Simulation summary

* magnesium selenate (No. 82), vanadium incorporated on the Se sublattice, 1/8 substitution: GGA-PBEsol net μ_spin per cell 1 μB, max. atomic spin moment m_s 0.224 μB
* ZnSr4 (No. 87), (1 0 1) face, 3.7 Å slab: PET-MAD-S 1.6 (machine-learned potential) γ_surf 0.50 J/m^2
* Au3Ag7Al (P3): r²SCAN density of states N(E) averaged over approximately E_F ± 0.4 eV 0.269 states/eV per atom
* NiFe3Co4 (No. 187): WC (remark: doubtful: it includes the strain energy of another functional's geometry) energy of mixing ΔE_mix (reference states: CoNi and CoFe, both in space group P-6m2) -35.97 meV atom⁻¹
* calcium nitride fluoride (No. 227), (0 0 1) face, 12.3 Å slab: HSE ionization energy 3.39 eV
* MgNiAu6 (P4/mmm), neutral Au-on-Ni antisite, 32-atom cell: GAM density of states N(E) averaged over approximately E_F ± 0.4 eV 0.402 states/eV per atom
* CuHf3 (No. 123), (1 1 0) face, 11.0 Å slab: HSE calculated band gap 0.00 eV
* PbSr4S5 (No. 87), (1 1 0) face, 20.0 Å slab: HSE ionization energy 4.26 eV
* Co8Rh5Ir (No. 5): r²SCAN (remark: doubtful) formation enthalpy 0.03 eV atom⁻¹
* In3Sc2Y3N8 (No. 12), neutral Y vacancy (VY) (site 1 of 2), 32-site supercell, all Δμ = 0 relative to the elemental phases: r²SCAN defect formation energy 9.29 eV
* Au4Pt2Ca (No. 139): r²SCAN single-crystal elastic constant C33 228.4 GPa, single-crystal elastic constant C44 30.74 GPa, Poisson's ratio (Hill) 0.379, longitudinal sound speed in the polycrystalline material 3.545 km s⁻¹, v_t (polycrystal) 1.564 km s⁻¹, Debye temperature from elastic wave velocities 198.6 K
* CsCl-type InPd: optB86b-vdW density of states N(E) averaged over approximately E_F ± 0.4 eV 0.349 states/eV per atom
* Ni3Ti-type Pt3Ti, Zn incorporated on the Pt sublattice (ZnPt) (site 2 of 2), 1/24 substitution: SevenNet-l3i5 (machine-learned potential) substitutional energy 0.32 eV
* delafossite CoPtO2, Ag incorporated on the Pt sublattice (AgPt), 1/7 substitution: r²SCAN substitutional energy 0.80 eV
* Al4NiRh2 (No. 166), (0001) face, 13.3 Å slab: HISS density of states N(E) averaged over approximately E_F ± 0.2 eV 0.248 states/eV per atom
* InPd3 (No. 221), Pb incorporated on the Pd sublattice (PbPd), 1/24 substitution: GGA-PBEsol density of states N(E) averaged over approximately E_F ± 0.4 eV 0.547 states/eV per atom
* Nb2TiAs (No. 1), neutral Nb-on-As antisite (NbAs), 32-site supercell, all Δμ = 0 relative to the elemental phases: GGA-PBEsol (remark: doubtful: it relaxed to a cell whose proportions differ from the given one's by over 8%) defect formation energy 3.73 eV
* zirconium(IV) selenide (No. 187): HSE06+D3 cell parameter a 3.725 Å, lattice parameter c 26.19 Å, density 5.259 g/cm3, average nearest-neighbor distance ⟨d_NN⟩ 2.693 Å, mean layer spacing 6.547 Å [experiment: ZrSe2 (P-3m1): density 5.47 g/cm³]
* Cu2BaP2 (No. 129), (1 0 0) face, 4.2 Å slab: HSE calculated band gap 0.00 eV
* ZrTiSi4 (Pmma), (100) surface, 5.4 Å film: r²SCAN (remark: doubtful) density of states N(E) averaged over approximately E_F ± 0.2 eV 0.528 states/eV per atom
* CdNa6Ge2 (No. 12), (0 1 0) face, 10.4 Å slab: GGA-PBEsol work function Φ 3.15 eV
* Al6Ni (No. 2): r²SCAN density of states N(E) averaged over approximately E_F ± 0.4 eV 0.354 states/eV per atom
* TiTaC (R3m), neutral Ti-on-Ta antisite (site 1 of 2), 24-atom cell, from the pure elements: DFT-LDA (remark: doubtful: it includes the strain energy of another functional's geometry) defect formation energy -0.29 eV
* Al3Ru2Mg, (110) slab, ~9 Å thick, indexed on the ordered crystal's axes, outermost Al replaced by Ga: r²SCAN density of states N(E) averaged over approximately E_F ± 0.2 eV 0.393 states/eV per atom